First-principles data

Within r²SCAN+rVV10, a slab model of the antipolar orthorhombic Pbca ZrO$_2$ (001) surface (free-standing, 6 cation layers) (hkl in the 10.1 × 5.3 × 5.1 Å cell setting, 5 H$_2$O/53 Å² adsorbed on each face) (remark: not checked against measurements) is found to have a σ$_{surf}$ along the 5.26 Å cell vector (tension-positive convention) of -1.49 N/m, a surface stress ⊥ 5.26 Å cell edge (+ tensile, − compressive) of -0.69 N/m and a magnitude of the shear component of the surface stress along the 5.26 Å axis of 0.37 N/m.